crystal & space group & theory & calculated VBM–CBM gap [eV] \\
\hline
CsScS2 & P-3m1 & LC-ωPBE & 7.63 \\
Ba2AgO2F & R-3m & DD-r²SCANH & 5.13 \\